DFT (r2SCAN) predicts that monoclinic Ag₂HgSnS₂TeSe (Cm, #8) has an E_f of -0.3 eV/atom. PET-OMat-S (machine-learned potential) predicts that HgSn2ZnTe4 (C2/m) has an E_f of -0.2 eV/atom.